DFT results

| compound | case | functional | remark | energy change on filling the oxygen vacancy from ½F2 (charge 0 before and +1 after, Fermi level at the conduction band edge, negative if favourable) [eV] | energy change on filling the oxygen vacancy from ½F2 (charge +2 before and +1 after, Fermi level at the conduction band edge, negative if favourable) [eV] |
|---|---|---|---|---|---|
| single F-for-O substitution in amorphous-phase InGaZnO4 | site-averaged (n = 3), host O bonded to 3 In and 1 Ga before substitution | HSE06 hybrid DFT | a learned potential made the glass; not checked against measurements | -4.68 | -4.61 |